Relaxed structures from a DFT study of Mg on Al's site next to Ti on Al's site in AlN (P63mc)

They can include metastable forms and reference structures, such as a clean host or a free molecule. Learned potentials proposed many of the starting structures, and made any amorphous part.

A periodic cell (Al148MgN150Ti, charge +1, net moment 1 μB), relaxed in HSE06:
300
Lattice="15.5237 0 0 -7.7618 13.4439 0 0 0 14.9044" pbc="T T T"
Al 0 1.793 -0.001
Al 3.103 1.793 -0.001
Al 6.209 1.789 0
Al 9.314 1.787 0
Al 12.42 1.79 0
Al -1.55 4.48 0
Al 1.551 4.48 -0.001
Al 4.654 4.48 0
Al 7.762 4.47 0.014
Al 10.869 4.469 0.005
Al -3.092 7.177 0.005
Al 0.002 7.171 0
Al 3.101 7.172 0
Al 6.199 7.176 0.014
Al 9.316 7.172 0.008
Al -4.645 9.867 0.005
Al -1.548 9.862 -0.001
Al 1.551 9.86 0
Al 4.652 9.862 0
Al 7.752 9.867 0.006
Al -3.103 12.55 0
Al 0 12.547 0
Al 3.103 12.547 -0.001
Al -6.209 12.551 0
Al 6.207 12.55 0
N 0 1.793 1.896
N 3.104 1.793 1.896
N 6.209 1.792 1.897
N 9.314 1.792 1.896
N 12.418 1.792 1.896
N -1.552 4.481 1.896
N 1.552 4.481 1.896
N 4.655 4.481 1.897
N 7.761 4.484 1.913
N 10.867 4.482 1.9
N -3.105 7.17 1.899
N -0.001 7.171 1.896
N 3.104 7.171 1.897
N 6.211 7.169 1.913
N 9.313 7.17 1.907
N -4.658 9.859 1.899
N -1.553 9.859 1.896
N 1.552 9.859 1.896
N 4.656 9.86 1.896
N 7.762 9.86 1.9
N -6.21 12.549 1.896
N -3.105 12.547 1.896
N 0 12.547 1.896
N 3.104 12.547 1.896
N 6.209 12.548 1.896
Al 1.551 0.897 2.483
Al 4.655 0.895 2.481
Al 7.761 0.893 2.482
Al 10.868 0.894 2.481
Al 13.972 0.897 2.482
Al 0 3.584 2.483
Al 3.1 3.583 2.482
Al 6.201 3.579 2.48
Al 9.32 3.578 2.481
Al 12.424 3.582 2.483
Al -1.549 6.272 2.482
Al 1.549 6.273 2.481
Al 4.648 6.27 2.48
Al 7.764 6.275 2.494
Al 10.872 6.273 2.486
Al -3.102 8.965 2.483
Al 0 8.963 2.482
Al 3.102 8.964 2.482
Al 6.206 8.971 2.481
Al 9.316 8.968 2.486
Al -4.657 11.656 2.482
Al -1.552 11.651 2.482
Al 1.551 11.651 2.482
Al 4.655 11.654 2.481
Al 7.762 11.658 2.483
N 1.551 0.896 4.38
N 4.654 0.895 4.378
N 7.761 0.895 4.379
N 10.867 0.895 4.378
N 13.971 0.897 4.378
N -0.001 3.584 4.38
N 3.102 3.584 4.381
N 6.203 3.581 4.38
N 9.318 3.58 4.38
N 12.42 3.584 4.379
N -1.552 6.272 4.378
N 1.55 6.273 4.378
N 4.65 6.271 4.38
N 7.764 6.275 4.419
N 10.868 6.273 4.388
N -3.105 8.963 4.379
N -0.001 8.963 4.379
N 3.103 8.963 4.379
N 6.207 8.969 4.38
N 9.314 8.965 4.388
N -4.658 11.653 4.378
N -1.553 11.651 4.379
N 1.552 11.651 4.379
N 4.656 11.653 4.378
N 7.761 11.654 4.379
Al 7.761 4.457 4.929
Al 6.187 7.182 4.929
Al -0.001 1.792 4.966
Al 3.102 1.79 4.965
Al 6.206 1.782 4.962
Al 9.316 1.783 4.964
Al 12.42 1.79 4.964
Al -1.551 4.481 4.967
Al 1.549 4.481 4.965
Al 4.649 4.477 4.964
Al 10.872 4.476 4.964
Al -3.095 7.173 4.965
Al -0.001 7.171 4.964
Al 3.094 7.173 4.962
Al 9.333 7.182 4.958
Al -4.65 9.866 4.965
Al -1.551 9.86 4.967
Al 1.549 9.86 4.965
Al 4.649 9.866 4.964
Al 7.76 9.867 4.964
Al -6.21 12.55 4.967
Al -3.104 12.547 4.964
Al -0.001 12.545 4.965
Al 3.103 12.547 4.964
Al 6.207 12.55 4.964
N -0.001 1.792 6.863
N 3.104 1.791 6.863
N 6.206 1.78 6.86
N 9.315 1.781 6.863
N 12.418 1.788 6.861
N 7.758 4.433 6.85
N -1.553 4.482 6.865
N 1.551 4.482 6.863
N 4.655 4.48 6.865
N 10.867 4.472 6.86
N -3.09 7.175 6.859
N 0.001 7.173 6.86
N 3.092 7.174 6.86
N 6.165 7.191 6.85
N 9.345 7.188 6.897
N -4.645 9.87 6.859
N -1.551 9.86 6.864
N 1.55 9.86 6.863
N 4.647 9.866 6.863
N 7.753 9.865 6.86
N -6.21 12.548 6.865
N -3.102 12.548 6.86
N -0.001 12.545 6.863
N 3.101 12.546 6.862
N 6.205 12.549 6.861
Al 13.971 0.897 7.45
Ti 7.737 6.26 7.412
Al 1.55 11.651 7.449
Al 1.55 0.897 7.451
Al 4.651 0.888 7.451
Al 7.76 0.887 7.451
Al 10.871 0.888 7.451
Al 6.176 3.549 7.459
Al -0.001 3.583 7.451
Al 3.094 3.579 7.451
Al 9.343 3.553 7.458
Al 12.428 3.575 7.453
Al -1.541 6.274 7.454
Al 1.542 6.273 7.451
Al 4.609 6.264 7.459
Al 10.925 6.252 7.472
Al -3.099 8.966 7.454
Al -0.001 8.964 7.45
Al 3.096 8.967 7.451
Al 6.196 9.004 7.458
Al 9.324 9.025 7.472
Al -4.652 11.662 7.454
Al -1.552 11.651 7.45
Al 4.652 11.66 7.451
Al 7.758 11.665 7.453
N 1.551 0.9 9.348
N 4.655 0.897 9.347
N 7.761 0.894 9.349
N 10.866 0.893 9.349
N 13.971 0.897 9.347
N 0.002 3.583 9.348
N 3.101 3.583 9.348
N 6.192 3.561 9.348
N 9.315 3.58 9.35
N 12.433 3.56 9.349
N 7.642 6.205 9.287
N 10.98 6.205 9.338
N -1.525 6.272 9.35
N 1.551 6.273 9.347
N 4.627 6.271 9.348
N 0.002 8.964 9.349
N 3.102 8.964 9.349
N 6.205 8.966 9.35
N 9.311 9.096 9.338
N -4.645 11.677 9.35
N -1.551 11.653 9.349
N 1.552 11.652 9.347
N 4.654 11.653 9.349
N 7.747 11.677 9.349
N -3.103 8.964 9.353
Mg 9.33 7.18 9.841
Al -0.001 1.792 9.934
Al 3.102 1.791 9.935
Al 6.204 1.775 9.94
Al 9.315 1.781 9.938
Al 12.423 1.781 9.937
Al 7.743 4.433 9.933
Al -1.548 4.479 9.932
Al 1.549 4.481 9.935
Al 4.646 4.475 9.938
Al 10.892 4.46 9.936
Al -3.076 7.164 9.934
Al 0.009 7.173 9.937
Al 3.086 7.175 9.94
Al 6.158 7.178 9.933
Al -4.648 9.888 9.934
Al -1.55 9.861 9.935
Al 1.55 9.862 9.935
Al 4.648 9.866 9.938
Al 7.756 9.892 9.936
Al 0.001 12.544 9.935
Al 3.101 12.546 9.936
Al -6.21 12.553 9.932
Al -3.098 12.554 9.937
Al 6.201 12.558 9.937
N -0.001 1.792 11.833
N 3.106 1.793 11.833
N 6.21 1.79 11.836
N 9.313 1.792 11.835
N 12.419 1.787 11.835
N -1.552 4.481 11.833
N 1.553 4.482 11.833
N 4.658 4.482 11.835
N 7.758 4.476 11.827
N 10.871 4.469 11.838
N -3.091 7.173 11.838
N 0.006 7.173 11.835
N 3.102 7.173 11.836
N 6.203 7.17 11.827
N -4.648 9.87 11.838
N -1.55 9.861 11.834
N 1.553 9.861 11.833
N 4.656 9.859 11.835
N 7.753 9.869 11.838
N -6.21 12.549 11.833
N 0.001 12.548 11.833
N 3.103 12.547 11.834
N -3.099 12.552 11.835
N 6.204 12.551 11.835
N 9.316 7.172 12.048
Al 1.552 0.899 12.418
Al 4.656 0.897 12.423
Al 7.762 0.892 12.422
Al 10.867 0.893 12.421
Al 13.972 0.897 12.422
Al 0.001 3.584 12.418
Al 3.101 3.583 12.42
Al 6.2 3.574 12.423
Al 9.317 3.578 12.424
Al 12.429 3.572 12.421
Al 7.697 6.237 12.446
Al 10.937 6.236 12.437
Al -1.537 6.272 12.421
Al 1.552 6.273 12.423
Al 4.642 6.272 12.423
Al -3.097 8.967 12.421
Al 0.002 8.965 12.42
Al 3.101 8.966 12.422
Al 6.204 8.969 12.424
Al 9.316 9.043 12.437
Al -4.651 11.667 12.421
Al -1.55 11.653 12.42
Al 1.552 11.651 12.421
Al 4.654 11.654 12.421
Al 7.756 11.667 12.421
N 1.552 0.897 14.316
N 4.656 0.898 14.319
N 7.761 0.896 14.318
N 10.866 0.896 14.318
N 13.972 0.897 14.318
N 0 3.585 14.316
N 3.105 3.586 14.317
N 6.211 3.586 14.32
N 9.312 3.586 14.322
N 12.42 3.584 14.318
N -1.551 6.273 14.318
N 1.553 6.273 14.319
N 4.659 6.275 14.32
N 7.759 6.272 14.332
N 10.868 6.273 14.328
N -3.103 8.964 14.319
N 0.001 8.963 14.317
N 3.104 8.963 14.318
N 6.208 8.961 14.322
N 9.314 8.965 14.328
N -4.657 11.654 14.318
N -1.552 11.652 14.317
N 1.552 11.652 14.317
N 4.657 11.652 14.318
N 7.761 11.653 14.318

A periodic cell (Al148MgN150Ti), relaxed in HSE06:
300
Lattice="15.5237 0 0 -7.7618 13.4439 0 0 0 14.9044" pbc="T T T"
Al 0 1.793 -0.001
Al 3.103 1.792 -0.001
Al 6.208 1.79 -0.001
Al 12.42 1.792 -0.001
Al 1.551 4.481 -0.001
Al 4.655 4.481 -0.001
Al 7.759 4.478 0.011
Al 10.87 4.479 0.002
Al -3.1 7.17 0.001
Al 3.102 7.171 -0.001
Al 6.205 7.17 0.011
Al -4.655 9.864 0.001
Al 1.551 9.86 -0.001
Al 7.761 9.864 0.002
Al -0.001 12.547 -0.001
Al 3.104 12.548 -0.001
N 0 1.793 1.897
N 3.104 1.793 1.898
N 6.209 1.791 1.898
N 9.314 1.789 1.896
N 12.419 1.791 1.897
N -1.551 4.481 1.895
N 1.552 4.481 1.898
N 4.654 4.48 1.898
N 7.76 4.478 1.915
N 10.868 4.477 1.901
N -3.1 7.172 1.899
N 0.001 7.171 1.896
N 3.102 7.171 1.898
N 6.206 7.171 1.915
N 9.313 7.17 1.896
N -4.653 9.863 1.899
N -1.55 9.861 1.895
N 1.552 9.86 1.897
N 4.654 9.861 1.896
N 7.758 9.863 1.901
N -3.104 12.549 1.896
N 0 12.548 1.897
N 3.103 12.548 1.897
N 6.208 12.549 1.896
N -6.21 12.55 1.895
Al 1.551 0.897 2.483
Al 4.655 0.895 2.481
Al 7.762 0.894 2.481
Al 10.868 0.895 2.481
Al 13.971 0.897 2.482
Al -0.001 3.585 2.483
Al 3.101 3.584 2.483
Al 6.203 3.58 2.48
Al 9.319 3.579 2.478
Al 12.423 3.583 2.481
Al -1.55 6.273 2.48
Al 1.549 6.274 2.481
Al 4.649 6.272 2.479
Al 7.766 6.277 2.479
Al 10.87 6.274 2.47
Al -3.102 8.965 2.479
Al -0.001 8.963 2.481
Al 3.102 8.964 2.481
Al 6.206 8.971 2.478
Al 9.316 8.966 2.47
Al -4.657 11.655 2.48
Al -1.553 11.651 2.481
Al 1.552 11.652 2.482
Al 4.656 11.654 2.481
Al 7.761 11.657 2.481
N 1.551 0.897 4.381
N 4.655 0.896 4.379
N 7.761 0.896 4.38
N 10.868 0.895 4.379
N 13.972 0.897 4.379
N 0 3.585 4.381
N 3.102 3.584 4.382
N 6.202 3.581 4.38
N 9.318 3.578 4.376
N 12.423 3.583 4.377
N -1.548 6.272 4.376
N 1.551 6.273 4.379
N 4.649 6.271 4.38
N 7.763 6.275 4.406
N 10.871 6.273 4.375
N -3.102 8.965 4.373
N 0 8.963 4.379
N 3.103 8.963 4.38
N 6.205 8.97 4.376
N 9.315 8.968 4.375
N -4.658 11.657 4.376
N -1.552 11.652 4.379
N 1.552 11.652 4.38
N 4.656 11.654 4.379
N 7.761 11.657 4.377
Al 7.762 4.461 4.926
Al 6.191 7.182 4.926
Al 9.334 7.182 4.944
Al -0.001 1.793 4.967
Al 3.103 1.791 4.967
Al 6.207 1.785 4.964
Al 9.316 1.785 4.965
Al 12.42 1.792 4.966
Al -1.552 4.482 4.967
Al 1.549 4.481 4.967
Al 4.651 4.478 4.965
Al 10.872 4.478 4.957
Al -3.096 7.174 4.957
Al -0.001 7.171 4.965
Al 3.096 7.173 4.964
Al -4.65 9.865 4.957
Al -1.552 9.86 4.967
Al 1.55 9.86 4.967
Al 4.651 9.865 4.965
Al 7.761 9.866 4.957
Al -6.209 12.549 4.967
Al -3.105 12.547 4.965
Al -0.001 12.546 4.967
Al 3.104 12.548 4.966
Al 6.209 12.55 4.966
N 7.759 4.433 6.844
N 10.867 4.471 6.849
N -3.086 7.178 6.847
N 6.166 7.193 6.844
N -4.642 9.872 6.847
N 7.753 9.866 6.849
N -0.001 1.793 6.865
N 3.105 1.792 6.865
N 6.206 1.782 6.862
N 9.316 1.781 6.863
N 12.418 1.789 6.862
N -1.552 4.482 6.865
N 1.551 4.482 6.865
N 4.656 4.481 6.867
N 0.002 7.173 6.861
N 3.093 7.174 6.862
N 9.35 7.191 6.869
N -1.549 9.861 6.864
N 1.55 9.86 6.864
N 4.648 9.867 6.863
N -6.209 12.548 6.865
N -3.102 12.549 6.861
N 0 12.546 6.864
N 3.102 12.547 6.863
N 6.206 12.55 6.862
Ti 7.748 6.267 7.412
Al 1.55 0.896 7.454
Al 4.653 0.889 7.454
Al 7.761 0.89 7.454
Al 10.871 0.891 7.453
Al 13.971 0.897 7.453
Al -0.002 3.585 7.454
Al 3.096 3.581 7.454
Al 6.183 3.554 7.462
Al 9.343 3.559 7.457
Al 12.424 3.58 7.455
Al -1.546 6.276 7.455
Al 1.543 6.274 7.454
Al 4.617 6.267 7.462
Al 10.921 6.257 7.468
Al -3.103 8.964 7.452
Al -0.002 8.964 7.453
Al 3.098 8.967 7.454
Al 6.201 9.002 7.457
Al 9.327 9.02 7.468
Al -4.652 11.657 7.455
Al -1.553 11.65 7.453
Al 1.551 11.651 7.452
Al 4.654 11.659 7.453
Al 7.76 11.659 7.455
N 1.552 0.9 9.35
N 4.656 0.897 9.35
N 13.971 0.897 9.349
N 0.002 3.584 9.35
N 3.102 3.584 9.35
N 9.315 3.582 9.348
N 12.432 3.561 9.349
N 7.641 6.205 9.267
N 10.981 6.206 9.31
N -1.526 6.274 9.35
N 1.552 6.274 9.35
N -3.104 8.964 9.349
N 6.207 8.966 9.348
N 9.312 9.096 9.31
N -4.644 11.676 9.35
N 1.552 11.652 9.349
N 7.747 11.675 9.349
N 7.762 0.895 9.351
N 10.866 0.893 9.35
N 6.195 3.563 9.35
N 4.63 6.273 9.35
N 0.002 8.965 9.35
N 3.103 8.964 9.351
N -1.55 11.653 9.35
N 4.654 11.653 9.35
Al -0.001 1.792 9.936
Al 3.103 1.791 9.937
Al 6.205 1.779 9.943
Al 9.316 1.788 9.941
Al 12.422 1.786 9.94
Al 7.748 4.447 9.94
Al -1.552 4.482 9.934
Al 1.549 4.482 9.937
Al 4.65 4.478 9.941
Al 10.889 4.479 9.937
Al -3.092 7.159 9.934
Al 0.005 7.173 9.94
Al 3.09 7.174 9.943
Al 6.172 7.176 9.94
Mg 9.34 7.186 9.936
Al -4.661 9.877 9.934
Al -1.556 9.858 9.936
Al 1.55 9.861 9.938
Al 4.654 9.863 9.941
Al 7.771 9.88 9.937
Al -6.21 12.549 9.934
Al 0 12.545 9.938
Al 3.102 12.547 9.939
Al -3.101 12.552 9.94
Al 6.204 12.555 9.94
N -0.001 1.793 11.834
N 3.105 1.793 11.835
N 6.209 1.792 11.839
N 9.313 1.794 11.837
N 12.419 1.79 11.837
N -1.552 4.481 11.834
N 1.552 4.482 11.835
N 4.656 4.481 11.837
N 7.758 4.482 11.831
N 10.868 4.477 11.839
N -3.102 7.169 11.839
N 0.003 7.171 11.837
N 3.103 7.171 11.839
N 6.208 7.167 11.831
N -4.657 9.863 11.839
N -1.552 9.86 11.835
N 1.552 9.86 11.835
N 4.657 9.858 11.837
N 7.758 9.864 11.839
N -6.21 12.549 11.834
N 0 12.548 11.835
N 3.103 12.548 11.836
N 6.206 12.55 11.837
N -3.103 12.551 11.837
N 9.308 7.167 11.967
Al 1.551 0.896 12.419
Al 4.655 0.896 12.423
Al 7.762 0.896 12.422
Al 10.867 0.897 12.422
Al 13.971 0.897 12.422
Al -0.001 3.585 12.419
Al 3.102 3.584 12.421
Al 6.209 3.585 12.425
Al 9.316 3.59 12.422
Al 12.419 3.585 12.421
Al -1.554 6.275 12.42
Al 1.551 6.274 12.423
Al 4.656 6.274 12.425
Al 7.767 6.277 12.445
Al 10.862 6.277 12.434
Al -3.109 8.961 12.418
Al -0.002 8.963 12.42
Al 3.104 8.964 12.422
Al 6.214 8.963 12.422
Al 9.314 8.958 12.434
Al -4.657 11.651 12.42
Al -1.553 11.651 12.42
Al 1.552 11.652 12.421
Al 4.657 11.652 12.421
Al 7.761 11.652 12.421
N 1.552 0.898 14.317
N 4.656 0.898 14.32
N 7.761 0.896 14.319
N 10.866 0.896 14.319
N 13.972 0.897 14.319
N 0.001 3.585 14.317
N 3.104 3.585 14.319
N 6.208 3.583 14.323
N 9.311 3.586 14.323
N 12.421 3.582 14.32
N -1.548 6.273 14.319
N 1.553 6.273 14.32
N 4.654 6.274 14.323
N 7.744 6.264 14.347
N 10.88 6.266 14.341
N -3.104 8.964 14.32
N 0.001 8.964 14.318
N 3.103 8.963 14.319
N 6.208 8.96 14.323
N 9.313 8.979 14.341
N -4.656 11.656 14.319
N -1.552 11.652 14.318
N 1.552 11.652 14.319
N 4.656 11.652 14.319
N 7.76 11.656 14.32
Al 9.314 1.792 14.902
Al -1.552 4.481 14.902
Al 0 7.171 14.902
Al 9.315 7.171 14.88
Al -1.553 9.859 14.901
Al 4.656 9.86 14.902
Al -6.21 12.549 14.902
Al -3.105 12.548 14.902
Al 6.209 12.55 14.903

A periodic cell (Al148MgN150Ti, charge -1, net moment 1 μB), relaxed in HSE06:
300
Lattice="15.5237 0 0 -7.7618 13.4439 0 0 0 14.9044" pbc="T T T"
Al -0.003 1.792 0.001
Al 3.103 1.794 0.001
Al -1.549 4.486 0.002
Al 1.552 4.48 0.001
Al 4.655 4.481 0
Al 7.755 4.487 0.002
Al -3.107 7.168 -0.001
Al -0.008 7.158 0.001
Al 6.21 7.162 0.002
Al 9.312 7.169 -0.001
Al -4.66 9.859 -0.001
Al -6.204 12.549 0.002
Al -3.12 12.548 0.001
N 0.004 1.795 1.9
N 3.101 1.796 1.899
N 6.192 1.814 1.897
N 9.308 1.798 1.903
N 12.436 1.819 1.901
N -1.55 4.483 1.901
N 1.552 4.477 1.899
N 4.654 4.48 1.899
N 7.757 4.486 1.902
N 10.865 4.484 1.9
N -0.015 7.141 1.899
N 3.114 7.145 1.897
N -3.109 7.168 1.9
N 6.21 7.165 1.902
N 9.312 7.17 1.899
N 1.538 9.72 1.86
N -4.662 9.858 1.9
N -1.558 9.856 1.898
N 4.658 9.852 1.903
N 7.762 9.857 1.9
N -6.208 12.55 1.901
N -3.138 12.55 1.899
N -0.128 12.606 1.86
N 6.241 12.55 1.901
N 3.207 12.608 2.018
Ti 1.587 11.672 2.353
Al 1.551 0.897 2.484
Al 4.653 0.898 2.482
Al 7.74 0.914 2.481
Al 10.886 0.936 2.503
Al 13.971 0.897 2.481
Al -0.001 3.585 2.484
Al 3.104 3.585 2.484
Al 6.204 3.592 2.487
Al 9.31 3.587 2.484
Al 12.423 3.595 2.486
Al -1.56 6.266 2.489
Al 1.551 6.27 2.482
Al 4.66 6.267 2.487
Al 7.761 6.274 2.487
Al 10.863 6.274 2.483
Al -0.015 8.929 2.487
Al 3.109 8.936 2.481
Al -3.108 8.961 2.483
Al 6.209 8.96 2.484
Al 9.312 8.961 2.483
Al -4.669 11.65 2.489
Al 4.701 11.65 2.503
Al -1.59 11.656 2.487
Al 7.772 11.651 2.486
N 1.554 0.897 4.384
N 4.655 0.897 4.383
N 7.758 0.904 4.383
N 10.873 0.925 4.405
N 13.974 0.898 4.386
N 0 3.587 4.384
N 3.104 3.586 4.384
N 6.207 3.588 4.386
N 9.312 3.591 4.384
N 12.422 3.594 4.387
N -1.555 6.275 4.387
N 1.552 6.273 4.383
N 4.658 6.272 4.386
N 7.762 6.275 4.385
N 10.865 6.276 4.383
N -3.106 8.962 4.383
N -0.004 8.958 4.386
N 3.109 8.957 4.383
N 6.213 8.959 4.385
N 9.315 8.962 4.383
N 4.684 11.644 4.405
N -4.658 11.65 4.387
N -1.559 11.651 4.386
N 1.554 11.653 4.44
N 7.77 11.65 4.387
Al 3.112 12.553 4.948
Al 0.001 1.794 4.967
Al 3.105 1.793 4.968
Al 6.208 1.794 4.969
Al 9.313 1.796 4.973
Al 12.424 1.801 4.976
Al -1.551 4.484 4.971
Al 1.552 4.482 4.968
Al 4.656 4.482 4.971
Al 7.761 4.483 4.969
Al 10.866 4.483 4.968
Al -3.106 7.171 4.969
Al 0 7.17 4.97
Al 3.105 7.17 4.968
Al 6.21 7.17 4.969
Al 9.314 7.171 4.969
Al -4.658 9.858 4.969
Al -1.551 9.86 4.968
Al 1.557 9.864 4.963
Al 4.659 9.857 4.973
Al 7.762 9.859 4.968
Al -6.207 12.549 4.971
Al -3.105 12.549 4.97
Al 0.006 12.55 4.963
Al 6.219 12.549 4.976
N 0.003 1.795 6.865
N 3.104 1.794 6.866
N 6.206 1.795 6.866
N 9.311 1.796 6.872
N 12.424 1.798 6.873
N -1.551 4.483 6.868
N 1.553 4.481 6.866
N 4.656 4.481 6.868
N 7.76 4.483 6.866
N 10.866 4.484 6.866
N -3.106 7.171 6.867
N -0.001 7.169 6.868
N 3.105 7.167 6.866
N 6.21 7.169 6.866
N 9.314 7.171 6.867
N -4.658 9.858 6.867
N -1.554 9.859 6.867
N 1.552 9.852 6.87
N 4.658 9.856 6.872
N 7.763 9.858 6.866
N -6.208 12.549 6.868
N -3.107 12.549 6.868
N -0.007 12.552 6.87
N 3.113 12.553 6.861
N 6.216 12.55 6.873
Al 1.557 11.655 7.434
Al 1.552 0.898 7.453
Al 4.657 0.897 7.452
Al 7.76 0.896 7.452
Al 10.868 0.894 7.45
Al 13.974 0.899 7.453
Al 0 3.586 7.453
Al 3.104 3.585 7.453
Al 6.209 3.586 7.452
Al 9.314 3.587 7.452
Al 12.419 3.588 7.453
Al -1.553 6.275 7.452
Al 1.552 6.274 7.452
Al 4.657 6.274 7.452
Al 7.761 6.274 7.453
Al 10.866 6.274 7.454
Al -3.105 8.963 7.452
Al 0.001 8.964 7.452
Al 3.103 8.962 7.452
Al 6.21 8.963 7.452
Al 9.314 8.963 7.454
Al -4.657 11.651 7.452
Al -1.551 11.653 7.452
Al 4.656 11.655 7.45
Al 7.764 11.651 7.453
N 1.552 0.897 9.349
N 4.655 0.898 9.348
N 7.758 0.897 9.348
N 13.975 0.899 9.345
N 0 3.586 9.349
N 3.104 3.585 9.35
N 6.209 3.586 9.349
N 9.314 3.59 9.346
N 12.418 3.59 9.348
N -1.554 6.274 9.348
N 1.552 6.272 9.348
N 4.657 6.274 9.349
N 7.762 6.275 9.349
N -3.107 8.962 9.349
N -0.002 8.962 9.349
N 3.103 8.96 9.348
N 6.212 8.961 9.346
N 7.765 11.65 9.348
N -4.658 11.651 9.348
N -1.554 11.651 9.349
N 1.554 11.653 9.343
N 10.867 0.895 9.351
N 10.865 6.275 9.351
N 9.314 8.962 9.351
N 4.655 11.654 9.351
Al -0.001 1.793 9.939
Al 3.104 1.793 9.937
Al 6.209 1.793 9.935
Al 9.313 1.794 9.93
Al 12.42 1.793 9.932
Al -1.553 4.482 9.936
Al 1.551 4.482 9.937
Al 4.657 4.482 9.936
Al 7.762 4.482 9.936
Al 10.866 4.481 9.938
Al -3.106 7.17 9.937
Al 0 7.17 9.934
Al 3.104 7.171 9.935
Al 6.209 7.171 9.936
Al 9.313 7.17 9.938
Al -4.658 9.859 9.937
Al -1.554 9.859 9.934
Al 1.552 9.864 9.936
Al 4.657 9.858 9.93
Al 7.76 9.859 9.938
Al -6.21 12.548 9.936
Al -3.106 12.549 9.934
Al 0.003 12.547 9.936
Al 6.21 12.55 9.932
Al 3.101 12.547 9.956
N 0.002 1.794 11.835
N 3.103 1.794 11.834
N 6.204 1.795 11.83
N 9.305 1.802 11.816
N 12.429 1.8 11.818
N -1.551 4.483 11.831
N 1.552 4.481 11.834
N 4.655 4.481 11.832
N 7.759 4.484 11.831
N 10.865 4.482 11.835
N -3.107 7.17 11.833
N -0.002 7.164 11.827
N 3.103 7.165 11.83
N 6.209 7.168 11.831
N 9.313 7.17 11.835
N 4.66 9.848 11.816
N -4.659 9.859 11.833
N -1.558 9.857 11.828
N 1.55 9.854 11.831
N 7.761 9.859 11.835
N -6.208 12.55 11.831
N -0.006 12.549 11.831
N -3.112 12.55 11.827
N 6.22 12.554 11.818
N 3.1 12.546 11.863
Al 1.551 0.896 12.422
Al 4.656 0.896 12.42
Al 7.763 0.901 12.413
Al 10.866 0.92 12.429
Al 13.968 0.895 12.421
Al -0.002 3.585 12.422
Al 3.104 3.585 12.42
Al 6.208 3.586 12.419
Al 9.311 3.584 12.424
Al 12.42 3.584 12.423
Al -1.554 6.272 12.42
Al 1.551 6.274 12.42
Al 4.657 6.274 12.419
Al 7.76 6.273 12.422
Al 10.865 6.273 12.423
Al -3.107 8.962 12.422
Al -0.005 8.957 12.414
Al 3.109 8.963 12.413
Al 6.207 8.961 12.424
Al 9.312 8.963 12.423
Al 4.676 11.641 12.429
Al -4.66 11.652 12.42
Al -1.56 11.651 12.414
Al 7.761 11.654 12.423
Al 1.537 11.643 12.463
N 1.554 0.899 14.32
N 4.653 0.898 14.319
N 7.755 0.912 14.305
N 13.974 0.898 14.32
N 10.867 1.042 14.276
N 0.002 3.586 14.32
N 3.104 3.585 14.318
N 6.204 3.59 14.316
N 9.298 3.611 14.32
N 12.432 3.613 14.317
N -1.557 6.271 14.315
N 1.551 6.27 14.319
N 4.658 6.268 14.316
N 7.761 6.274 14.319
N 10.864 6.277 14.319
N -0.028 8.929 14.303
N 6.224 8.937 14.32
N -3.112 8.959 14.319
N 3.114 8.95 14.305
N 9.315 8.96 14.319
N -4.663 11.65 14.315
N -1.597 11.645 14.303
N 1.435 11.584 14.342
N 4.783 11.58 14.276
N 7.792 11.65 14.317
Al 6.208 1.797 14.903
Al 9.319 1.809 14.897
Al 12.415 1.814 14.899
Al 10.865 4.481 14.901
Al 3.107 7.167 14.903
Al 1.533 9.815 14.88
Al -1.556 9.858 14.898
Al 4.673 9.856 14.897
Al 7.76 9.859 14.901
Al 6.225 12.534 14.899
Al -0.048 12.554 14.88
Mg 3.136 12.566 14.86
